First-principles data

Tl2SeBr6 (I4/m), (101) surface, 11.8 Å film / DFT (PBEsol) / surface energy 0.1 J/m2